| Crystal | Space group | Case | Method | Result |
|---|---|---|---|---|
| hcp Al | P63/mmc | (10-11) surface, 19.6 Å film | HSE06 | density of states within about 0.2 eV of the Fermi energy 0.366 states/eV per atom |
| Zr3Pt4Si4 | #71 | B_i×, 33-atom cell | PBEsol | density of states within about 0.4 eV of the Fermi energy 0.369 states/eV per atom |
| TaAu5 | #38 | v_Au× (site 3 of 5), 36-atom cell | SG4 | density of states within about 0.4 eV of the Fermi energy 0.511 states/eV per atom |
| La6Sb3As2Te | #12 | v_As×, 36-atom cell | r²SCAN+SOC | density of states within about 0.4 eV of the Fermi energy 0.370 states/eV per atom |